Within DFT (PBEsol), Cd2Se3Zn (P3m1) (remark: without LO-TO splitting) is found to have a top optical phonon of 218 cm⁻¹.
Nb2Ru (I4/mcm) was studied in MACE-MPA-0 (machine-learned potential) (remark: without LO-TO splitting), where its top optical phonon equals 219 cm⁻¹.
Zn3S2Se (Pmn21) was studied in DFT (PBEsol) (remark: without LO-TO splitting), where its top optical phonon equals 334 cm⁻¹.
BaPdY3 (Pm-3m) was studied in AM05 (remark: without LO-TO splitting), where its top optical phonon equals 196 cm⁻¹.
Eu4SSe2Te (Cmmm) was studied in r2SCAN meta-GGA (remark: without LO-TO splitting), where its top optical phonon equals 203 cm⁻¹.
BHf3N2 (Immm) was studied in CHGNet 0.3.0 (machine-learned potential) (remark: without LO-TO splitting), where its top optical phonon equals 565 cm⁻¹.
FNTh (R-3m) (+2.25% biaxial strain in the (0001) plane, other dimensions held) was studied in r2SCAN meta-GGA (remark: without LO-TO splitting), where its top optical phonon equals 561 cm⁻¹.
GeNi2Zn2 (P-3m1) was studied in DFT (PBEsol) (remark: without LO-TO splitting), where its top optical phonon equals 275 cm⁻¹.
As2B3InSb2 (Amm2) (-3% biaxial strain in the (001) plane) was studied in HSE06 hybrid DFT (remark: without LO-TO splitting), where its top optical phonon equals 649 cm⁻¹.
Within r2SCAN meta-GGA, AgSnGaF6 (P3) (+3% biaxial strain in the (0001) plane, other dimensions held) (remark: without LO-TO splitting) is found to have a top optical phonon of 516 cm⁻¹.
Within PET-MAD-S 1.6 (machine-learned potential), AlAs3In3P (Pmm2) (at 4 GPa) (remark: without LO-TO splitting) is found to have a top optical phonon of 411 cm⁻¹.
Al2In3P2Sb3 (R3m) (on the lattice of Ga3Al2P2Sb3) was studied in PET-MAD-S 1.6 (machine-learned potential) (remark: without LO-TO splitting), where its top optical phonon equals 471 cm⁻¹.